First-principles data

detailed balance with unit sticking on RPBE//rev-vdW-DF2 run on Al(C2H5)I2 on the Al/Cu-terminated η2-CuAl(001) surface, with a the longest and b the shortest cell axis (remark: the same calculation in rev-vdW-DF2 missed its lab check on binding energies) finished: log10 of the rate constant for desorption in s⁻¹ at 200 °C = 5.0, log10 of the rate constant for desorption in s⁻¹ at 300 °C = 7.2, log10 of the rate constant for desorption in s⁻¹ at 400 °C = 8.7